Computed values

Within CCSD(T) embedded in RPA+, diffusion of interstitial boron in monoclinic hafnia (charge state +3) (remark: this method missed its lab check) is found to have a migration energy along the [0 0 1] direction of 0.59 eV. In migration by the interstitial mechanism in BN (zinc-blende, charge +3) was studied in RPA+ on HSE06's orbitals (remark: In r2SCAN a form with the displaced host atom further from the guest, or the host further rearranged, lies up to 0.3 eV below the lowest compact form; this method missed its lab check), where its migration energy barrier for 3D percolation equals 4.90 eV.